Calculated properties

Crystal; Space group; Method; Result
Mg2Rh3Al5; C2/c; DFT-r2SCAN; "absorption of a small sphere in water (400 to 700 nm) 17 μm²/μm³; absorption of a small sphere in water (700 to 1350 nm) 5.4 μm²/μm³"
Ba3GaN3; P63/m; DFT-r2SCAN; "quadrupole coupling size (Ga) 78.2 MHz; highest NQR line (Ga) 39.1 MHz; field gradient Vzz (N) 3.80 ×10²¹ V/m²; field gradient's asymmetry (N) 0.87; quadrupole coupling size (N) 1.88 MHz; highest NQR line (N) 1.82 MHz"
La2YPd4Ge3; P-4m2; DFT-r2SCAN; "wavelength (dip in reflectance) 420 nm; reflectance (dip in reflectance) 36 %"
honeycomb layered Na3Co2SbO6; -; r2SCAN+U; mean spins with what they induce (Co) 3 μB